DFT (r2SCAN) run on RuCuAl6 in P2/m, neutral Ru vacancy, 32-atom cell, from the pure elements finished: energy of formation = 2.0 eV
DFT (PBEsol) run on Hf3ZrCo4 in No. 166, neutral Co_Hf (site 2 of 2), 32-atom cell, from the pure elements finished: energy of formation = 1.0 eV
PET-MAD-S 1.6 (machine-learned potential) run on Ti3Nb2Al2C3 in No. 166, neutral N_i, 40-atom cell, from the pure elements finished: energy of formation = -0.9 eV
r²SCAN+D3(BJ)-ATM run on In3GaAl2P6 in Cm, neutral P-on-Al antisite (site 2 of 2), 36-atom cell, from the pure elements finished: energy of formation = 3.4 eV